Calculated properties

ordered In0.5Ga0.5As [P-4m2], Au_{i} migration, ordered zinc-blende, q=+1 by HSE06 -> migration barrier in the (0 0 1) plane 0.40 eV